First-principles data

When C on Se's site beside a vacancy of Se across the layer in free-standing monolayer 2H-WSe2 is calculated with r²SCAN+rVV10 (remark: not checked against measurements), the formation energy when neutral (from graphite and solid Se) is 4.74 eV.
We ran DFT-HSE06 on Cu_S defect in a free-standing 2H-WS$_{2}$ monolayer (remark: not checked against measurements) and found that its formation energy when neutral (from fcc Cu and α-S) is 3.78 eV.
We ran DFT-HSE06 on CN substituting for S in freestanding monolayer 2H-MoS$_{2}$ (remark: not checked against measurements) and found that its formation energy when neutral (from graphite, N2 gas and α-S) is 3.94 eV.